Simulation summary

We ran PET-OMAD-S (machine-learned potential) on Cu3BrI2 (space group Imm2) and found that its energy of formation is -0.26 eV per atom.
When monoclinic Au2Ga5InSr2 (space group C2) is calculated with HSE06 hybrid DFT, the energy of formation is -0.53 eV per atom.
We ran MACE-MPA-0 (machine-learned potential) on cubic IrMnSnTi (space group F-43m) and found that its energy of formation is -0.38 eV per atom.
When trigonal HfS2Se4Ta2 (space group P3m1) is calculated with r2SCAN+rVV10, the energy of formation is -1.15 eV per atom.
When orthorhombic C4OZr5 (space group Immm) is calculated with OFR2, the energy of formation is -1.44 eV per atom.
We ran vdW-DF3-opt2 on Y2Ag2Al3 (space group C2/m) (remark: doubtful: it includes the strain energy of another functional's geometry) and found that its energy of formation is -0.44 eV per atom.
When Ag2CaGe (space group Fm-3m) is calculated with SCAN (remark: doubtful: it includes the strain energy of another functional's geometry), the energy of formation is -0.23 eV per atom.
We ran DFT (PBEsol) on RuCo3Ni2 (space group Amm2) and found that its energy of formation is 0.07 eV per atom.
When monoclinic Si4Ti3V2 (space group P21/c) is calculated with r2SCAN meta-GGA, the energy of formation is -0.60 eV per atom.
We ran OFR2 on orthorhombic Rh3ScZr2 (space group Immm) (remark: doubtful: it includes the strain energy of another functional's geometry) and found that its energy of formation is -0.84 eV per atom.
We ran HSE06 hybrid DFT on tetragonal AlLa2Ni4Si3 (space group P-4m2) (remark: doubtful: it includes the strain energy of another functional's geometry) and found that its energy of formation is -0.77 eV per atom.
We ran PET-OMat-S (machine-learned potential) on ErZrBi (space group P4/nmm) and found that its energy of formation is -0.51 eV per atom.
When tetragonal Cd5Sn3 (space group P4/mmm) is calculated with MS2 (remark: doubtful: it includes the strain energy of another functional's geometry), the energy of formation is 0.04 eV per atom.
When YZnSb (space group P63/mmc) is calculated with DFT (PBEsol), the energy of formation is -0.60 eV per atom.
When tetragonal Ca2O4Rh (space group I4/mmm) is calculated with LAK, the energy of formation is -2.24 eV per atom.
We ran HSE06 hybrid DFT on BiGaSO6 (space group P312) (remark: doubtful: two programs disagree under PBEsol) and found that its energy of formation is -1.24 eV per atom.
We ran RPA@r2SCAN on trigonal HfS2Te2W (space group P3m1) and found that its energy of formation is -0.74 eV per atom.
We ran MACE-MPA-0 (machine-learned potential) on rhombohedral Pd2PtSc4Zn (space group R-3m) and found that its energy of formation is -0.87 eV per atom.
When rhombohedral B2GaO6Y (space group R-3) is calculated with r2SCAN meta-GGA, the energy of formation is -2.89 eV per atom.
When orthorhombic C3In2P6 (space group Cmmm) is calculated with r2SCAN meta-GGA, the energy of formation is 0.63 eV per atom.
We ran rev-vdW-DF2 on monoclinic Se6TaW2 (space group Cm) and found that its energy of formation is -0.63 eV per atom.
When Cr2C (space group I4/mcm) is calculated with WC, the energy of formation is -0.02 eV per atom.
We ran r2SCAN meta-GGA on orthorhombic O3RuSr (space group Imma) and found that its energy of formation is -2.09 eV per atom.
We ran r2SCAN+D4 on trigonal Lu2O2S (space group P-3m1) and found that its energy of formation is -3.55 eV per atom.